Within ωB97M-V//r²SCAN+rVV10, the reaction Zr* + F* + SiH4(g) → ZrH* + SiH3F(g) at a top Zr atom (originally bonded to 6 F) on β-ZrF4(-111) surface (A = 1.80 nm² per surface cell) (remark: not checked against measurements) is found to have a reaction energy of the ligand's uptake of 1.21 eV.

Within rev-vdW-DF2//r²SCAN+rVV10, the reaction Sc(NMe2)2* + F* + Ga(NMe2)3(g) → Sc(NMe2)3* + GaF(NMe2)2(g) at a top Sc atom (originally bonded to 6 F) on ScF3(100) at its sixfold site (1.62 nm² cell) (remark: not checked against measurements; a state may be metastable) is found to have a reaction energy of the ligand's uptake of 1.34 eV.

Within r²SCAN+rVV10, the reaction Al(OH)2* + F* + H2O(g) → Al(OH)3* + HF(g) at the added Al atom (originally bonded to 5 F) on α-AlF3(01-12) decorated with a single added AlF3 unit (A = 1.92 nm² per surface cell) (remark: not checked against measurements; a state is an ion pair, not a neutral adsorbed molecule) is found to have a reaction energy of the ligand's uptake of 0.11 eV.

The reaction YCl3* + THF(g) → YCl3(THF)* at a top Y atom (originally bonded to 5 O) on bare bixbyite-type Y2O3(111) (A = 1.94 nm² per surface cell) was studied in r²SCAN+rVV10 (remark: not checked against measurements; a state may be metastable), where its reaction energy of the ligand's uptake equals -0.39 eV.

The reaction Si* + CF3COOH(g) → Si(CF3COO)* + H* (on O) at a top Si atom (originally bonded to 4 O) on amorphous SiO2 (1.4 free OH per nm²) (A = 1.45 nm² per surface cell) was studied in RPBE//r²SCAN+rVV10 (remark: not checked against measurements; a state may be metastable; one patch of a glass that a learned potential made; the site is in a strained three-membered ring; the surface is metastable, as it has a lower form), where its reaction energy of the ligand's uptake equals -0.74 eV.

Within ωB97M-V//r²SCAN+rVV10, the reaction Hf* + F* + Al(CH3)3(g) → Hf(CH3)* + AlF(CH3)2(g) at a top Hf atom (originally bonded to 6 F) on HfF4 surface with (-111) orientation (A = 1.78 nm² per surface cell) (remark: not checked against measurements) is found to have a reaction energy of the ligand's uptake of 0.21 eV.

The reaction Co* + CH3CN(g) → Co(CH3CN)* at the added Co atom (originally bonded to 4 Cl) on CoCl2(10-14) with a single extra CoCl2 formula unit (A = 1.49 nm² per surface cell) was studied in HSE06-D3(BJ)//r²SCAN+rVV10 (remark: not checked against measurements), where its reaction energy of the ligand's uptake equals -1.53 eV.

The reaction Hf* + PMe3(g) → Hf(PMe3)* at a top Hf atom (originally bonded to 6 F) on amorphous HfOF2 (1.39 nm² cell) was studied in HSE06-D3(BJ)//r²SCAN+rVV10 (remark: not checked against measurements; one site of one small amorphous model), where its reaction energy of the ligand's uptake equals -1.33 eV.

Within RPBE//r²SCAN+rVV10, the reaction ZrCl2* + F* + HCl(g) → ZrCl3* + HF(g) at a top Zr atom (originally bonded to 6 F; already out on the surface, 6.4 Å from its lattice site) on fluorinated m-ZrO2(-111) with 18.0 F/nm² (restructured surface, 1.33 nm² supercell) (remark: not checked against measurements; the surface has many rebuilt forms, and lower ones may exist; the surface is metastable, as it has a lower form) is found to have a reaction energy of the ligand's uptake of 0.37 eV.

Within rev-vdW-DF2//r²SCAN+rVV10, the reaction Al* + F* + Si(CH3)3(OCH3)(g) → Al(OCH3)* + SiF(CH3)3(g) at a top Al atom (originally bonded to 3 N and 3 F) on AlN(0001), with three F for every four top Al atoms (1.33 nm² cell) (remark: not checked against measurements; the polar slab has an unscreened field) is found to have a reaction energy of the ligand's uptake of -0.66 eV.

The reaction Ga(C2H5)* + F* + Zn(C2H5)2(g) → Ga(C2H5)2* + ZnF(C2H5)(g) at the added Ga atom (originally bonded to 6 F) on GaF3(01-12) with a single extra GaF3 formula unit (A = 2.01 nm² per surface cell) was studied in HSE06-D3(BJ)//r²SCAN+rVV10 (remark: not checked against measurements), where its reaction energy of the ligand's uptake equals -0.21 eV.

The reaction Hf(tfac)3* + Cl* + Htfac(g) → Hf(tfac)4* + HCl(g) (tfac = trifluoroacetylacetonate) at a top Hf atom (originally bonded to 4 O and 3 Cl) on chlorinated monoclinic HfO2(-111), with 9.2 Cl per nm² (1.31 nm² cell) was studied in HSE06-D3(BJ)//r²SCAN+rVV10 (remark: not checked against measurements; crowded by its periodic images; includes the strain of a crowded layer; may include a rearrangement of the surface), where its reaction energy of the ligand's uptake equals 0.41 eV.

The reaction Cd(CO)* + CO(g) → Cd(CO)2* at a top Cd atom (originally bonded to 7 F) on CdF2 surface with (111) orientation (A = 1.50 nm² per surface cell) was studied in ωB97M-V//r²SCAN+rVV10 (remark: not checked against measurements; a state may be metastable), where its reaction energy of the ligand's uptake equals 2.04 eV.

The reaction Y* + F* + Hacac(g) → Y(acac)* + HF(g) at the added Y atom (originally bonded to 6 F) on YF3(010) with a single extra YF3 formula unit (A = 1.66 nm² per surface cell) was studied in r²SCAN+rVV10 (remark: not checked against measurements), where its reaction energy of the ligand's uptake equals -0.47 eV.

Within rev-vdW-DF2//r²SCAN+rVV10, the reaction Cu* + Cl* + H(Me2amd)(g) → Cu(Me2amd)* + HCl(g) (Me2amd = N,N'-dimethylacetamidinate) at a top Cu atom (originally bonded to 4 Cl) on CuCl2(001) (1.67 nm² cell) (remark: not checked against measurements; a ligand is more a radical than an anion; a lower magnetic state may exist; its electronic state is in doubt) is found to have a reaction energy of the ligand's uptake of 1.08 eV.

Within rev-vdW-DF2//r²SCAN+rVV10, the reaction HfH* + F* + H2(g) → HfH2* + HF(g) at a top Hf atom (originally bonded to 6 F) on HfF4 surface with (-111) orientation (A = 1.78 nm² per surface cell) (remark: not checked against measurements) is found to have a reaction energy of the ligand's uptake of 2.09 eV.

Within HSE06-D3(BJ)//r²SCAN+rVV10, the reaction Sn* + F* + HBr(g) → SnBr* + HF(g) at a top Sn atom (originally bonded to 5 O and 1 F) on fluorinated rutile SnO2(110), with 9.3 F per nm² (1.29 nm² cell) (remark: not checked against measurements; sensitive to the slab's thickness) is found to have a reaction energy of the ligand's uptake of -0.58 eV.

The reaction Ba* + F* + HCOOH(g) → Ba(HCOO)* + HF(g) at a top Ba atom (originally bonded to 7 F) on BaF2 surface with (111) orientation (A = 1.48 nm² per surface cell) was studied in RPBE//r²SCAN+rVV10 (remark: not checked against measurements), where its reaction energy of the ligand's uptake equals 0.51 eV.

Within r²SCAN+rVV10, the reaction GaBr* + F* + SiBr4(g) → GaBr2* + SiFBr3(g) at a top Ga atom (originally bonded to 3 N and 3 F) on GaN(0001) with 0.75 ML F (relative to top-layer Ga) (A = 1.40 nm² per surface cell) (remark: not checked against measurements; a state may be metastable; the polar slab has an unscreened field) is found to have a reaction energy of the ligand's uptake of -1.11 eV.

The reaction Ge(acac)2* + Hacac(g) → Ge(acac)3* + H* (on O) at a top Ge atom (originally bonded to 5 O) on bare rutile GeO2(110) (1.43 nm² cell) was studied in ωB97M-V//r²SCAN+rVV10 (remark: not checked against measurements; a state may be metastable; crowded by its periodic images; sensitive to the slab's thickness), where its reaction energy of the ligand's uptake equals -1.63 eV.

The reaction Al(acnac)2* + F* + Hacnac(g) → Al(acnac)3* + HF(g) (acnac = 4-iminopent-2-en-2-olate) at a top Al atom (originally bonded to 3 F and 3 O) on F-terminated α-Al2O3(0001) (10.2 F/nm²) (restructured surface, 1.37 nm² supercell) was studied in rev-vdW-DF2//r²SCAN+rVV10 (remark: not checked against measurements; a state may be metastable; crowded by its periodic images; the surface has many rebuilt forms, and lower ones may exist), where its reaction energy of the ligand's uptake equals 0.27 eV.

Within r²SCAN+rVV10, the reaction Mn(N2H4)* + N2H4(g) → Mn(N2H4)2* at a top Mn atom (originally bonded to 5 Cl) on MnCl2 surface with (10-14) orientation (A = 1.58 nm² per surface cell) (remark: not checked against measurements) is found to have a reaction energy of the ligand's uptake of -1.54 eV.

The reaction Zn(PEt3)* + PEt3(g) → Zn(PEt3)2* at a top Zn atom (originally bonded to 4 Cl) on δ-ZnCl2 (100) slab (A = 1.82 nm² per surface cell) was studied in ωB97M-V//r²SCAN+rVV10 (remark: not checked against measurements), where its reaction energy of the ligand's uptake equals -0.91 eV.

Within ωB97M-V//r²SCAN+rVV10, the reaction Zn(PMe3)* + PMe3(g) → Zn(PMe3)2* at the added Zn atom (originally bonded to 5 F) on ZnF2(110) with a single extra ZnF2 formula unit (A = 1.65 nm² per surface cell) (remark: not checked against measurements; a state may be metastable) is found to have a reaction energy of the ligand's uptake of -1.04 eV.

Within rev-vdW-DF2//r²SCAN+rVV10, the reaction Mg* + NMe3(g) → Mg(NMe3)* at a top Mg atom (originally bonded to 5 F) on MgF2 surface with (110) orientation (A = 1.58 nm² per surface cell) (remark: not checked against measurements) is found to have a reaction energy of the ligand's uptake of -1.21 eV.

The reaction Li* + F* + Hdmae(g) → Li(dmae)* + HF(g) (dmae = 2-dimethylaminoethoxide) at a top Li atom (originally bonded to 5 F) on LiF(100) (1.18 nm² cell) was studied in rev-vdW-DF2//r²SCAN+rVV10 (remark: not checked against measurements), where its reaction energy of the ligand's uptake equals 0.75 eV.

Within ωB97M-V//r²SCAN+rVV10, the reaction Fe* + F* + SiBr4(g) → FeBr* + SiFBr3(g) at a top Fe atom (originally bonded to 5 F) on fivefold-coordinated site on FeF3(01-12) (A = 1.33 nm² per surface cell) (remark: not checked against measurements; a state may be metastable) is found to have a reaction energy of the ligand's uptake of -0.77 eV.

Within ωB97M-V//r²SCAN+rVV10, the reaction Ca(C2H5)* + F* + Zn(C2H5)2(g) → Ca(C2H5)2* + ZnF(C2H5)(g) at a top Ca atom (originally bonded to 7 F) on CaF2 surface with (111) orientation (A = 1.52 nm² per surface cell) (remark: not checked against measurements) is found to have a reaction energy of the ligand's uptake of 2.03 eV.

Within HSE06-D3(BJ)//r²SCAN+rVV10, the reaction MgCl2* + DME(g) → MgCl2(DME)* (DME = 1,2-dimethoxyethane) at a top Mg atom (originally bonded to 5 O) on adsorbate-free MgO(100) (A = 1.41 nm² per surface cell) (remark: not checked against measurements; a state may be metastable) is found to have a reaction energy of the ligand's uptake of -1.33 eV.

Within HSE06-D3(BJ)//r²SCAN+rVV10, the reaction In(OH)2* + F* + H2O(g) → In(OH)3* + HF(g) at a top In atom (originally bonded to 6 F) on InF3 surface with (01-12) orientation (A = 1.17 nm² per surface cell) (remark: not checked against measurements) is found to have a reaction energy of the ligand's uptake of 0.06 eV.

Within rev-vdW-DF2//r²SCAN+rVV10, the reaction In(OCH3)* + F* + Si(CH3)3(OCH3)(g) → In(OCH3)2* + SiF(CH3)3(g) at a top In atom (originally bonded to 3 O and 3 F) on F-terminated bixbyite In2O3(111) (3.4 F nm⁻²) (A = 1.78 nm² per surface cell) (remark: not checked against measurements) is found to have a reaction energy of the ligand's uptake of -0.42 eV.

Within rev-vdW-DF2//r²SCAN+rVV10, the reaction Sr(OCH3)* + F* + Si(CH3)3(OCH3)(g) → Sr(OCH3)2* + SiF(CH3)3(g) at a top Sr atom (originally bonded to 7 F) on SrF2 surface with (111) orientation (A = 1.29 nm² per surface cell) (remark: not checked against measurements) is found to have a reaction energy of the ligand's uptake of 0.34 eV.